Simulation summary

crystal; space group; system; functional; remark; electronic density of states near the Fermi level (within about 0.4 eV) [states/eV per atom]
AlCo3Zr2; P6_3/mmc, no. 194; Pt on the Co site, 16.7% Pt doping; HISS; doubtful: the average over energy may be far from the value at the Fermi level itself, and can even change the other way; 0.467